Calculated properties

When an O atom (bonded to 3 In; 3.13 Å from the defect) at interstitial H (charge -1; as a hydroxyl; nearest metals Zn at 2.4 Å, Zn at 2.5 Å, In at 2.6 Å, Zn at 2.7 Å and In at 2.9 Å) in amorphous indium zinc oxide with an atomic In:Zn ratio of 1:5 is calculated with LAK on r2SCAN geometries (remark: such values missed their lab check; a learned potential made the glass; it may ionize in a larger cell; metals trap two of the electrons, and in HSE06 such forms are almost never as stable as charge +1), the quadrupole coupling C_Q of ¹⁷O is 3.56 MHz. When gaseous WO2(NMe2) (name: (dimethylamido)dioxotungsten) is calculated with ωB97X-D3(BJ), the W-O distance (center to ligand) is 1.714 Å, the W-N distance is 1.927 Å, the N-W-O angle is 118 degrees and the O-W-O angle is 117 degrees.